{"formula": "CaMg2Pt", "sg": "Pnma", "xc": "DFT-r2SCAN", "density [g/cm³]": 5.29, "energy above competing phases [meV/atom]": -13, "cohesive energy [eV/atom]": 3.48, "states at Fermi level [per eV per atom]": 0.52}
{"formula": "F3 O3 Re1 Zn1", "sg": "Pmn2₁, No. 31", "xc": "r2SCAN+rVV10", "density [g/cm³]": 5.14, "energy above competing phases [meV/atom]": 2}
{"formula": "HeTi12Ge4", "sg": "P-1", "case": "no spin", "xc": "DFT-r2SCAN", "density [g/cm³]": 5.30, "cohesive energy [eV/atom]": 4.48, "states at Fermi level [per eV per atom]": 0.761}
{"formula": "Nb6 Si5", "sg": "Ccce, No. 68", "xc": "DFT-r2SCAN", "density [g/cm³]": 6.36, "energy above competing phases [meV/atom]": 230, "cohesive energy [eV/atom]": 6.07, "states at Fermi level [per eV per atom]": 0.54}
{"formula": "C12 Ti13", "sg": "R3̄, No. 148", "xc": "DFT-r2SCAN", "density [g/cm³]": 4.82, "energy above competing phases [meV/atom]": 8, "cohesive energy [eV/atom]": 7.07, "states at Fermi level [per eV per atom]": 0.20}
{"formula": "barium platinate (BaPtO₃)", "sg": "P6₃/mmc, No. 194", "xc": "DFT-r2SCAN", "density [g/cm³]": 8.98, "energy above competing phases [meV/atom]": 131, "cohesive energy [eV/atom]": 4.83}
{"formula": "Hf9 Se1 W4", "sg": "P6₃/mmc, No. 194", "xc": "DFT-r2SCAN", "density [g/cm³]": 14.13, "energy above competing phases [meV/atom]": 6, "cohesive energy [eV/atom]": 6.81, "states at Fermi level [per eV per atom]": 0.73}
{"formula": "Cu2SiSe2S", "sg": "Cc", "xc": "DFT-r2SCAN", "density [g/cm³]": 4.92, "energy above competing phases [meV/atom]": 38, "cohesive energy [eV/atom]": 3.81}